DFT results

Ba₂Sc₂Sb₂P in I4/mmm
functional: r2SCAN+rVV10
Sb 5p electron count per atom (filled states): 4.5
EF-referenced center of mass of the occupied Sb 5p partial DOS: -2.69 eV
P 3p electron count per atom (filled states): 4.3
EF-referenced center of mass of the occupied P 3p partial DOS: -3.61 eV